{"formula": "O3-NaScO2", "sg": "R-3m", "xc": "G₀W₀@r2SCAN", "theoretical direct bandgap Eg,dir (G0W0 with SOC) [eV]": 7.61, "theoretical G₀W₀+SOC gap difference Eg(direct) − Eg(fundamental) [eV]": 0.70}
{"formula": "BaBi2O(BO3)2", "sg": "P63/m", "xc": "G₀W₀@r2SCAN (with r2SCAN's spin-orbit coupling added)", "theoretical direct bandgap Eg,dir (G0W0 with SOC) [eV]": 3.87, "theoretical G₀W₀+SOC gap difference Eg(direct) − Eg(fundamental) [eV]": 0.05}